formula  symmetry  functional  remark  result
Ga7P4Sb3  No. 160  PBEsol+D3  doubtful: it includes the strain energy of another functional's geometry  ΔE_f -0.20 eV atom⁻¹
AlTiW  No. 63  vdW-DF2  -  calculated electronic band gap 0.00 eV